First-principles data

| formula | space group | case | theory | remark | enthalpy relative to the P6/mmm structure [meV/atom] |
|---|---|---|---|---|---|
| cubic WS3 | No. 221 | P = 4 GPa | SCAN | doubtful: it includes the strain energy of another functional's geometry | -4.19 |